Calculated properties

According to r²SCAN ΔSCF, Br on O's site in monoclinic HfO2 (P21/c) (charge +3, on the O site with 3 Hf at 2.04 to 2.14 Å, atom: Hf with 6 O at 1.99 to 2.30 Å and 1 Br at 2.55 Å, 2.4 Å from the defect) (remark: such values missed their lab check, which had only other elements; the frozen core may make Hf's shifts 10 to 20% too large) has a Hf 4f core-level binding energy shift from the defect-free crystal of 0.80 eV, an initial-state Hf 4f binding-energy shift with respect to the pristine crystal of 0.89 eV and a final-state contribution to the Hf 4f core-level shift relative to the perfect crystal of -0.09 eV.

At the r²SCAN ΔSCF on HSE06 geometries level, a Hf atom (bonded to 6 O at 2.00 to 2.47 Å; 3.4 Å into the amorphous HfO2 from the interface) in a stack of amorphous SiO2 capped with amorphous HfO2 (model no. 2) (remark: atoms' shifts narrowly missed their lab check; one small model of the interface; the frozen core made Hf's shifts 21% too large in test molecules) shows a Hf 4f binding energy shift relative to the average inside the amorphous HfO2 of 0.46 eV.

At the PBEsol ΔSCF on r²SCAN geometries level, a Hf atom (bonded to 4 O at 2.02 to 2.30 Å, 1 C at 2.06 Å and 1 N at 2.19 Å; bonded to the added C; 2.3 Å into the monoclinic HfO2(010) from the electrode's outer plane) at C on O's site (2.2 Å into the monoclinic HfO2(010) from the electrode's outer plane) in a stack of monoclinic HfO2(010) between TiN(001) electrodes (remark: atoms' shifts narrowly missed their lab check; one small model of the interface; the stack has a lower, rebuilt form; includes a wider rearrangement of the stack; without the defect, a final state screened by an electron from the metal, up to 1 eV under the poorly screened one; the frozen core made Hf's shifts 21% too large in test molecules) shows a defect-induced shift in the Hf 4f binding energy of the same atom of -0.92 eV, a ΔEB^initial(Hf 4f) vs. the same atom without the defect of -0.75 eV and a screening part of the defect-induced Hf 4f core-level shift (same atom, with vs. without the defect) of -0.17 eV.